At the r2SCAN level, a Zn atom (neighbours O at 1.90, 1.91 and 2.03 Å; H at 1.80 Å; nearest metal Ga at 3.07 Å; 1.8 Å from the defect) at an O vacancy holding one H (charge +1; as H on metal; the missing O was bonded to 1 In, 1 Ga and 1 Zn; nearest metals Zn at 1.9 Å, Ga at 2.0 Å, In at 2.2 Å, Ga at 2.6 Å and Ga at 2.9 Å) in amorphous InGaZnO4 (remark: not checked against measurements; a learned potential made the glass; without the cell's charged background, about 0.2 eV higher per unit of positive charge; with the core hole its sign may differ) shows an initial-state Zn 1s binding-energy shift (relative to its element's mean in the defect-free film) of 0.56 eV and an initial-state Zn 1s binding-energy shift (relative to the same atom without the defect) of 0.81 eV.